| crystal | symmetry | functional | remark | result |
|---|---|---|---|---|
| PbCaSr2S4 | #10 | GLLB-SC | - | directional harmonic mean hole mass ⟨1/m_h*⟩⁻¹ 0.703 m0 |
| Na2PbSnCl6 | R3 | vdW-DF2 | - | directional harmonic mean hole mass ⟨1/m_h*⟩⁻¹ 1.542 m0 |
| HgRb2Se | #225 | WC | - | directional harmonic mean hole mass ⟨1/m_h*⟩⁻¹ 0.798 m0 |
| Cu2MgSiS2Te2 | #5 | DFT (PBEsol) | doubtful | directional harmonic mean hole mass ⟨1/m_h*⟩⁻¹ 0.393 m0 |
| AlAsO4 | Fd-3m | r2SCAN meta-GGA | - | directional harmonic mean hole mass ⟨1/m_h*⟩⁻¹ 1.630 m0; highest phonon frequency at q = 0 for the cell used in the calculation 1026 cm⁻¹ |
| XeBr2 | I4/mmm | rVV10 | doubtful | directional harmonic mean hole mass ⟨1/m_h*⟩⁻¹ 2.655 m0 |
| Sr2SbCl | R-3m | AM05 | - | directional harmonic mean hole mass ⟨1/m_h*⟩⁻¹ 0.469 m0; Hill-averaged shear modulus G_H 14.65 GPa; E_Hill 37.14 GPa; C11 53.99 GPa; C12 22.11 GPa |
| AlNaNH | #186 | r2SCAN meta-GGA | - | directional harmonic mean hole mass ⟨1/m_h*⟩⁻¹ 1.333 m0 |
| RaNa4P2 | #166 | DFT (PBEsol) | - | directional harmonic mean hole mass ⟨1/m_h*⟩⁻¹ 0.796 m0; Hill-averaged shear modulus G_H 19.00 GPa; E_Hill 47.09 GPa; C11 63.07 GPa; C12 21.14 GPa |
| Rb2NaTiOF5 | I4mm | WC | - | directional harmonic mean hole mass ⟨1/m_h*⟩⁻¹ 4.126 m0 |
| LuInW2O8 | P-3m1 | r2SCAN meta-GGA | doubtful | directional harmonic mean hole mass ⟨1/m_h*⟩⁻¹ 2.046 m0 |
| MgSiAsP | #24 | DFT-LDA | - | directional harmonic mean hole mass ⟨1/m_h*⟩⁻¹ 0.279 m0 |
| Pb3SrS4 | #221 | MVS | - | directional harmonic mean hole mass ⟨1/m_h*⟩⁻¹ 0.126 m0 |
| VCsCl6 | #12 | DFT (PBEsol) | doubtful | directional harmonic mean hole mass ⟨1/m_h*⟩⁻¹ 2.124 m0 |
| YSc2InN4 | P4mm | DFT (PBEsol) | - | directional harmonic mean hole mass ⟨1/m_h*⟩⁻¹ 0.389 m0; Hill-averaged shear modulus G_H 119.3 GPa; E_Hill 293.7 GPa; C11 368.1 GPa; C12 78.96 GPa |
| aluminium niobate (AlNbO4) | #65 | DFT (PBEsol) | - | directional harmonic mean hole mass ⟨1/m_h*⟩⁻¹ 1.651 m0; Hill-averaged shear modulus G_H 118.7 GPa; E_Hill 301.9 GPa; total-energy difference E − E_I-4m2 -16.29 meV/atom; Poisson's ratio (Voigt–Reuss–Hill average) 0.272 |
| TlSrBr3 | R3c | DFT (PBEsol) | - | directional harmonic mean hole mass ⟨1/m_h*⟩⁻¹ 1.745 m0; Hill-averaged shear modulus G_H 4.97 GPa; E_Hill 13.76 GPa; C11 29.83 GPa; C12 20.97 GPa; C13 16.37 GPa |
| In4KI5 | #87 | DFT-LDA | - | directional harmonic mean hole mass ⟨1/m_h*⟩⁻¹ 0.382 m0 |
| BaSr3SbBr5 | Imm2 | DFT (PBEsol) | - | directional harmonic mean hole mass ⟨1/m_h*⟩⁻¹ 0.527 m0; Hill-averaged shear modulus G_H 12.58 GPa; E_Hill 32.20 GPa; highest phonon frequency at q = 0 for the cell used in the calculation 148.0 cm⁻¹; Poisson's ratio (Voigt–Reuss–Hill average) 0.280; speed of sound (longitudinal, polycrystalline) 3.119 km s⁻¹ |
| Zn3Ca2BaO3S3 | #146 | WC | - | directional harmonic mean hole mass ⟨1/m_h*⟩⁻¹ 0.459 m0 |
| SnSr6S8 | #225 | TM | - | directional harmonic mean hole mass ⟨1/m_h*⟩⁻¹ 0.642 m0 |
| Cd4MgSTe4 | R3m | DFT (PBEsol) | - | directional harmonic mean hole mass ⟨1/m_h*⟩⁻¹ 0.193 m0 |
| Fr2LiScBr2Cl4 | I4/mmm | AM05 | - | directional harmonic mean hole mass ⟨1/m_h*⟩⁻¹ 1.340 m0 |
| KH4WNS4 | I-4 | optPBE-vdW | doubtful | directional harmonic mean hole mass ⟨1/m_h*⟩⁻¹ 2.594 m0 |